Simulation summary

formula  symmetry  case  method  result
EuC2  I4/mmm  (100) surface, 3.8 Å film  r2SCAN+SOC  DOS near E_F (about ±0.2 eV) 2.159 states/eV per atom; maximum local spin moment 6.448 μ_B; largest magnitude of the atomic orbital moment μ_L 0.356 μ_B
Hf2RuRh(1 1 0)  P4/mmm  9.1 Å thick film  HSE06  DOS near E_F (about ±0.2 eV) 0.291 states/eV per atom